First-principles data

According to PET-MAD-S 1.6 (machine-learned potential), Bi2Te2Se (P21/m) has an atomic volume of 33.9 Å³ per atom. According to BLYP, tungsten on the molybdenum site (W_Mo) (next to 1 Mo and 7 Ta) in Ta4Mo3 (R3m, rhombohedral) (on 1 of 12 sublattice sites) has a N(E) within ~0.4 eV of E_F of 0.801 states/eV per atom. At the HSE06 hybrid DFT level, thallium on the mercury site (Tl_Hg) in Mg2HgZnS4 (P3m1, trigonal) (on 1 of 4 sublattice sites) shows a calculated widest band gap in the vicinity of the Fermi level of 1.044 eV and a calculated occupied-unoccupied gap of 0.000 eV. At the DFT-LDA level, Ti3AsSe3 (P63/m, hexagonal) shows a N(E) within ~0.4 eV of E_F of 0.692 states/eV per atom.